ordered InAs<sub>0.6</sub>P<sub>0.2</sub>Sb<sub>0.2</sub> in #1
functional: PBEsol
energy relative to the composition-weighted average of In<sub>5</sub>As<sub>4</sub>Sb and In<sub>5</sub>P<sub>4</sub>Sb in their I-4 forms: 1.042 meV per atom

ordered InAs<sub>0.4</sub>P<sub>0.4</sub>Sb<sub>0.2</sub> in #1
functional: HSE12
remark: doubtful: it includes the strain energy of another functional's geometry
energy relative to the composition-weighted average of In<sub>5</sub>As<sub>4</sub>Sb and In<sub>5</sub>P<sub>4</sub>Sb in their I-4 forms: 1.466 meV per atom